{"compound": "aluminium thiophosphate", "space_group": "P222", "system": "F_S defect (site 2 of 2), 1 in 16", "method": "SevenNet-l3i5+D3(BJ) (machine-learned potential)", "substitutional energy [eV]": -2.21}